{"formula": "reaction IrI(CO)₃⁺(g) → Ir(CO)₃(g) + I⁺(g)", "xc": "ωB97M-V//ωB97X-D3(BJ)", "remark": "not checked against measurements; includes a large, rough spin-orbit shift", "dissociation energy (T = 0 K) [eV]": 4.71}
{"formula": "substrate-free ultrathin HfO₂ film (polar orthorhombic Pmn21 parent phase, (011) orientation, 5 cation layers)", "case": "indexed on a 3.4 × 5.1 × 3.8 Å cell, 1×2 cell, with 1 × (O²⁻ added on the positive face and O²⁻ taken off on the negative face) per 87 Å² cell", "xc": "r²SCAN+rVV10", "remark": "not checked against measurements; includes the effect of the field from its faces' net charge; it may have no barrier to the lower form; only metastable", "excess stress per surface in the direction of the 6.81 Å cell edge (positive values tensile) [N/m]": 2.92, "excess in-plane normal force per unit width per face perpendicular to the 6.81 Å cell edge (positive in tension) [N/m]": 2.90, "magnitude of the excess shear stress per face along the 6.81 Å cell edge [N/m]": 0.43}
{"formula": "rutile TiO₂ with 1 Al_Ti and 1 H_i per 8-f.u. cell", "case": "fully strained (110) epilayer on SnO₂, lowest-energy configuration sampled, SG P1, axes as in ideal rutile, a ≤ b", "xc": "PBEsol on r²SCAN+rVV10 geometries", "remark": "this method missed its lab check", "electronic contribution to the permittivity along a": 6.15, "high-frequency dielectric constant along b": 5.99, "ε∞ (E ∥ c)": 6.37}
{"formula": "amorphous phase of In-Ga-Zn-O with 4:1:1 cation stoichiometry", "case": "H atom (neighbours In at 1.86 Å (which has 5 O), In at 1.90 Å (5 O); nearest O at 2.35 and 2.46 Å) at an O vacancy holding one H (charge 0; as H on metal; the missing O was bonded to 3 In and 1 Ga; nearest metals In at 1.8 Å, In at 1.9 Å, In at 2.5 Å, In at 3.3 Å and In at 3.4 Å)", "xc": "r2SCAN meta-GGA", "remark": "not checked against measurements; a learned potential made the glass; it may ionize in a larger cell; this form is never the stable one in HSE06", "isotropic hyperfine constant A_iso of ¹H [MHz]": 17.8, "¹H hyperfine coupling tensor principal component (smallest in magnitude) [MHz]": 16.6, "principal value of A(¹H) with the second-largest magnitude [MHz]": 17.2, "¹H hyperfine coupling tensor principal component (largest in magnitude) [MHz]": 19.5}